{"formula": "gas-phase dissociation Cu(acac)(OH2)⁺ → Cu(acac) + H2O⁺", "case": "acac: acetylacetonato", "xc": "ωB97M-V//ωB97X-D3(BJ)", "remark": "not checked against measurements; the double hybrid and the other functionals disagree; a structure keeps a stray imaginary mode", "ΔE of dissociation at 0 K [eV]": 6.41}
{"formula": "the gas-phase dissociation TeO2Cl⁺ (rearranged) → TeO2⁺ + Cl", "xc": "ωB97M-V//ωB97X-D3(BJ)", "remark": "not checked against measurements", "ΔE of dissociation at 0 K [eV]": 2.55}
{"formula": "F atom loss from gas-phase CF₃COF⁻ to give CF₃CO⁻", "case": "parent molecule: trifluoroacetyl fluoride", "xc": "ωB97M-V//ωB97X-D3(BJ)", "remark": "not checked against measurements", "ΔE of dissociation at 0 K [eV]": 4.01}
{"formula": "the gas-phase dissociation InH3(NCMe)⁻ (in loosely held pieces) → InH2(NCMe) + H⁻", "case": "NCMe: acetonitrile", "xc": "ωB97M-V//ωB97X-D3(BJ)", "remark": "not checked against measurements", "ΔE of dissociation at 0 K [eV]": 2.84}
{"formula": "gas-phase dissociation MeOCH2CH2OMe⁺ → CH3OCHCH2OCH3 + H⁺", "case": "parent molecule: 1,2-dimethoxyethane", "xc": "ωB97M-V//ωB97X-D3(BJ)", "remark": "not checked against measurements", "ΔE of dissociation at 0 K [eV]": 8.54}
{"formula": "gas-phase dissociation NbH5⁺ (rearranged) → NbH4⁺ (rearranged) + H", "xc": "ωB97M-V//ωB97X-D3(BJ)", "remark": "not checked against measurements", "ΔE of dissociation at 0 K [eV]": 2.31}
{"formula": "gas-phase dissociation TiMeCl2⁺ → TiMeCl + Cl⁺", "xc": "ωB97M-V//ωB97X-D3(BJ)", "remark": "not checked against measurements", "ΔE of dissociation at 0 K [eV]": 9.31}
{"formula": "gas-phase dissociation PCl2(NHtBu)⁺ → PCl(NHtBu) + Cl⁺", "xc": "ωB97M-V//ωB97X-D3(BJ)", "remark": "not checked against measurements; the ion is at best metastable", "ΔE of dissociation at 0 K [eV]": 7.91}
{"formula": "gas-phase fragmentation [SbO(OH)₂]⁺ (rearranged structure) → [Sb(OH)₂]⁺ + O", "xc": "ωB97M-V//ωB97X-D3(BJ)", "remark": "not checked against measurements", "ΔE of dissociation at 0 K [eV]": 1.46}
{"formula": "gas-phase dissociation MoOCl(OEt)⁺ → MoOCl⁺ + OEt", "xc": "ωB97M-V//ωB97X-D3(BJ)", "remark": "not checked against measurements; a structure keeps a stray imaginary mode", "ΔE of dissociation at 0 K [eV]": 4.15}
{"formula": "the gas-phase dissociation MgEt(OH)⁻ → MgEt⁻ + OH", "xc": "ωB97M-V//ωB97X-D3(BJ)", "remark": "not checked against measurements", "ΔE of dissociation at 0 K [eV]": 3.96}
{"formula": "F⁻ + SiHBrI dissociation channel of isolated SiHFBrI⁻", "xc": "ωB97M-V//ωB97X-D3(BJ)", "remark": "not checked against measurements", "ΔE of dissociation at 0 K [eV]": 4.02}
{"formula": "gas-phase dissociation GaMe3(PH3)⁺ → GaMe3 + PH3⁺", "xc": "ωB97M-V//ωB97X-D3(BJ)", "remark": "not checked against measurements", "ΔE of dissociation at 0 K [eV]": 2.11}
{"formula": "gas-phase dissociation SnMe3(SiCl3)⁺ → SnMe3 + SiCl3⁺", "xc": "ωB97M-V//ωB97X-D3(BJ)", "remark": "not checked against measurements", "ΔE of dissociation at 0 K [eV]": 2.19}
{"formula": "gas-phase fragmentation [NbH₂]⁺ (rearranged structure) → [NbH]⁺ + H", "xc": "ωB97M-V//ωB97X-D3(BJ)", "remark": "not checked against measurements", "ΔE of dissociation at 0 K [eV]": 2.66}
{"formula": "F atom loss from gas-phase TaF(NH₂)⁻ to give Ta(NH₂)⁻", "xc": "ωB97M-V//ωB97X-D3(BJ)", "remark": "not checked against measurements; a ground state's spin is unsure", "ΔE of dissociation at 0 K [eV]": 7.09}